Simulation summary

compound & symmetry & system & functional & remark & result & experiment \\
\hline
surface reaction CH$_{2}$CH_ads → C$_{2}$H$_{2}$_ads + H_ads on single-crystal Ru(10-15) & - & - & harmonic transition-state theory on r2SCAN+rVV10//rev-vdW-DF2 & the same calculation in rev-vdW-DF2 missed its lab check on barriers & 200 °C forward rate constant, log10(k/s⁻¹) 9.5; 300 °C forward rate constant, log10(k/s⁻¹) 10.2; 400 °C forward rate constant, log10(k/s⁻¹) 10.6; log₁₀(k_−1/s⁻¹), reverse step, per site with θ = 1 for each reacting adsorbate, T = 300 °C 3.4 & - \\
lanthanum disilicide & I4$_{1}$/amd, No. 141 & lanthanum self-interstitial & r²SCAN & not checked against measurements; its lowest form is La on Si's site plus Si interstitial; a lower path may exist & ΔV$_{m}$ (c axis) -5.6 Å^3; attempt frequency ν* along the c axis (Vineyard) 34 THz; modulus of the saddle-point imaginary phonon frequency for c-axis migration 1.4 THz & - \\
single gas-phase pair of neutral Al and Rb atoms & - & lowest electronic state found, classical scattering by the repulsive part of the potential, by centre-of-mass energy & scalar-relativistic LDA & not checked against measurements & momentum-transfer cross section at 100 eV 3.86 Å²; momentum-transfer cross section at 300 eV 2.10 Å²; momentum-transfer cross section at 1000 eV 1.01 Å²; momentum-transfer cross section at 3000 eV 0.464 Å² & - \\
the gas-phase dissociation RuH2(CO)3⁻ → RuH(CO)3 + H⁻ & - & - & ωB97M-V//ωB97X-D3(BJ) & not checked against measurements & 0 K dissociation energy 3.65 eV & - \\
beta-Ga2O3 & C2/m & Mn on Ga's site, charge +1, spin 3/2, on the Ga site with 6 O at a mean 2.00 Å, about Cs symmetry, nucleus: O with 3 Ga at 1.89 to 2.13 Å and 1 Mn at 1.92 Å, 1.92 Å from the atom with the most spin & DD-PBE0 on HSE06 geometries & - & isotropic hyperfine parameter a for ¹⁷O 1.27 MHz; b(¹⁷O) in A∥ = a + 2b 3.05 MHz; spin density integrated over the atom's Voronoi cell -0.029 electrons & - \\
SiO$_{2}$(101) surface (α-cristobalite) bearing 4.9 OH/nm² as single silanols & - & reaction O-H* + SiH2(NHtBu)2 → O-SiH2(NHtBu)* + tBuNH2 (first ligand exchange), 1.63 nm² cell & transition-state theory on ωB97M-V//r2SCAN+rVV10 with a CCSD(T) cluster correction & r2SCAN+rVV10 missed its lab check on barriers & log10[k(100 °C)/s⁻¹], starting from the adsorbed state 6.5; log10[k(200 °C)/s⁻¹], starting from the adsorbed state 7.8; log10[k(300 °C)/s⁻¹], starting from the adsorbed state 8.6; log10[k(400 °C)/s⁻¹], starting from the adsorbed state 9.1 & - \\
SiClN(CH$_{3}$)$_{2}$* ⟶ SiN(CH$_{3}$)$_{2}$* + Cl* at the Si-terminated (011) facet of IrSi (lattice constants b < a < c) & - & - & harmonic transition-state theory on rev-vdW-DF2 & this method missed its lab check on barriers & 200 °C forward rate constant, log10(k/s⁻¹) 5.4; 300 °C forward rate constant, log10(k/s⁻¹) 6.6; 400 °C forward rate constant, log10(k/s⁻¹) 7.5; log₁₀(k_−1/s⁻¹), reverse step, per site with θ = 1 for each reacting adsorbate, T = 300 °C 9.2 & - \\
CsCl-type CaHg & Pm-3m & r2SCAN structure & LAK & - & areal ballistic conductance for transport normal to the (001) plane 0.608 ×10¹⁵ S/m²; areal ballistic conductance for transport normal to the (110) plane 0.727 ×10¹⁵ S/m²; areal ballistic conductance for transport normal to the (111) plane 0.793 ×10¹⁵ S/m² & - \\
reduced-density amorphous InGaZnO$_{4}$ (ρ = 5.53 g cm⁻³) & - & O vacancy holding two H (charge +2) & r²SCAN & not checked against measurements; a learned potential made the glass; without the cell's charged background, about 0.2 eV higher per unit of positive charge; with the core hole its sign may differ; some sites include a lasting rearrangement of the glass & initial-state O 1s BE shift (avg. over non-OH O within 4 Å of the defect vs. same atoms without it, avg. of 8 sites) 0.21 eV; defect-induced change in the average initial-state 1s binding energy of the same non-hydroxyl oxygen atoms within 4 Å of the defect (minimum across 8 sites) 0.13 eV; initial-state O 1s BE shift (avg. over non-OH O within 4 Å of the defect vs. same atoms without it, max. of 8 sites) 0.29 eV & - \\
[Fe(H$_{2}$O)$_{6}$]^3+ + HS^- <=> [Fe(HS)(H$_{2}$O)$_{5}$]^2+ + H$_{2}$O (aqueous) & - & ligand, in any protonation state: sulfide & PBE0-D3(BJ)/SMD//B3LYP-D4 with no outer waters & the same calculation in ωB97M-V/SMD missed its lab check; the method's mean absolute error on like measurements is 8.8 log units & binding constant expressed as log10 K at 25 °C 23.6 & - \\
the gas-phase reaction Sc(OiPr)3 → ScH(OiPr)2 + Me2CO & - & - & transition-state theory on r2SCAN-D4//PBE0-D3(BJ) & not checked against measurements; the saddle lies below the separated products; a lower saddle may have been missed & log10(k∞/s⁻¹) at 200 °C -6.6; log10(k∞/s⁻¹) at 300 °C -2.1; log10(k∞/s⁻¹) at 400 °C 1.1 & - \\
orthorhombic-phase Hf$_{0.5}$Zr$_{0.5}$O$_{2}$ with TiN(111) top and bottom electrodes and 5.6 O atoms added per nm² & - & O atom (bonded to 3 Ti at 2.09 to 2.40 Å and 2 Zr at 2.21 to 2.28 Å; 1.4 Å outside the electrode's outer plane that the polarization points away from) in a stack & LAK ΔSCF on r2SCAN geometries & atoms' shifts narrowly missed their lab check; one small model of the interface; the oxide has a head-to-head domain wall; the shift's zero is unsure by a few tenths of an eV & O 1s XPS chemical shift referenced to the mean line of atoms 3 to 5.5 Å from the metal in orthorhombic Hf$_{0.5}$Zr$_{0.5}$O$_{2}$ -0.45 eV & - \\
the aqueous cleavage of the Si-C bond of Si(OH)3-CH3 (a cluster model of a low-k organosilicate) by two HF & - & 3 further explicit waters, etchant at 1 mol/L, its parts already together, associative path & B3LYP-D4/C-PCM & this method missed its lab check & Gibbs energy change at 25 °C on going from the structure at the foot of the ωB97M-V barrier to the one at its top 181.4 kJ/mol & - \\
H-covered AlN(0001) & - & neutral Ga atom on Al's site, H on three top atoms in four, 1.00 nm² cell & HSE06-D3(BJ)//r2SCAN+rVV10 & r2SCAN+rVV10 missed its lab check & segregation energy from the fifth atomic layer to the top atomic layer (a covered site) (negative if favourable) -0.65 eV; segregation energy from the fifth atomic layer to the top atomic layer (a threefold site) (negative if favourable) -0.3 eV; segregation energy from the fifth atomic layer to the third atomic layer (negative if favourable) 0.01 eV & - \\
amorphous HfO$_{2}$ with 6.7×10¹⁴ OH/cm² & - & HfI4 adsorbed on a full inhibitor layer of (dimethylamino)trimethylsilane (bound by SiMe3(NMe2) + H* → SiC3H9* + C2H7N; 2.5 per nm²), 1.19 nm² cell & ωB97M-V//r2SCAN+rVV10 & not checked against measurements; one patch of a glass that a learned potential made & molecular adsorption energy (negative if bound) -1.46 eV & - \\
HCN on the Ni/Si-terminated (111) surface of NiSi & - & - & detailed balance with unit sticking on r2SCAN+rVV10//rev-vdW-DF2 & the same calculation in rev-vdW-DF2 missed its lab check on binding energies & log10 of the rate constant for desorption in s⁻¹ at 200 °C -7.6; log10 of the rate constant for desorption in s⁻¹ at 300 °C -3.2; log10 of the rate constant for desorption in s⁻¹ at 400 °C -0.1 & - \\
Pca21-phase Hf$_{0.5}$Zr$_{0.5}$O$_{2}$ doped with 3.12% Gd and 3.12% Ga (cation-site basis) and containing 1.56% compensating O vacancies (O-site basis) & - & stress-free, one quasi-random Hf15Zr15GdGaO63 cell, uniform polarization reversal with the polar and spacer layers swapping roles & r2SCAN+rVV10 & 4f levels left out & cell volume per cation at the saddle point 33.67 Å^3; theoretical E$_{gap}$ (at the transition state) 4.18 eV & - \\
the gas-phase dissociative ionization e⁻ + W(CO)3(PH3) → W(CO)2(PH3) + CO⁺ + 2 e⁻ & - & - & PBE0-D3(BJ)//ωB97X-D3(BJ) & not checked against measurements & 0 K thermochemical limit for the reaction 16.51 eV & - \\
Al & Fm-3m & (553) surface, unreconstructed, vicinal to (111) & r2SCAN+rVV10 on rescaled PBEsol geometries & not checked against measurements & surface energy γ 1.21 J/m² & Al (Fm-3m): mean surface energy 0.98 J/m² (solid-vapor surface) \\
aqueous cleavage of the Si-Si bond of SiH3-SiH3 (a cluster model of silicon) by two HF & - & 3 further explicit waters, etchant at 1 mol/L, its parts already together, direct path with no adduct & ωB97M-V/SMD//B3LYP-D4 & this method missed its lab check & relative Gibbs energy of the pre-reactive complex (25 °C, separated reactants as zero) 27.8 kJ/mol; ΔG$_{TS}$ vs. isolated reactants (Si–F formation + Si–Si scission + 5 H transfers, T = 25 °C) 118.2 kJ/mol; Gibbs free energy change from the separated reactants to the product complex at 25 °C -62.0 kJ/mol & - \\
gas-phase silylation reaction MoO$_{2}$F$_{2}$ + SiHCl$_{3}$ → MoO$_{2}$(SiCl$_{3}$)F + HF & - & - & ωB97X-D3(BJ) & a species has a lower, rearranged form & entropy of reaction at 298 K and 1 bar -8.7 J/(mol K); change in zero-point energy on reaction -3.1 kJ/mol & - \\
amorphous In-Zn mixed oxide with a molar In-to-Zn ratio of 1:5 & - & Zn atom (bonded to 4 O; 2.87 Å from the defect) at interstitial H (charge +1; as a hydroxyl; nearest metals Zn at 2.3 Å, Zn at 2.4 Å, Zn at 2.4 Å, Zn at 2.5 Å and Zn at 2.9 Å) & r²SCAN & such values missed their lab check; a learned potential made the glass; includes a lasting rearrangement of the glass & nuclear quadrupole coupling constant C_Q of ⁶⁷Zn 12.3 MHz; electric field gradient asymmetry parameter 0.85 & - \\
the aqueous equilibrium [Fe(NH2OH)(H2O)5]²⁺ ⇌ [Fe(NH2OH)(OH)(H2O)4]⁺ + H⁺ & - & ligand, in any protonation state: hydroxylamine & LC-ωPBE-D3(BJ)/SMD//B3LYP-D4 with no outer waters and a literature proton hydration energy & the same calculation in ωB97M-V/SMD missed its lab check; the method's mean absolute error on like measurements is 4.1 log units & acid dissociation constant (pKa) at 25 °C 7.0 & - \\
5-layer stack of WS2 in AbA BaB CbC BaB AbA stacking & - & sites lettered from the bottom, anions in capitals & LDA & not checked against measurements & VBM relative to the vacuum level above -5.309 eV; vacuum-aligned CBM (top-side vacuum reference) -4.356 eV & - \\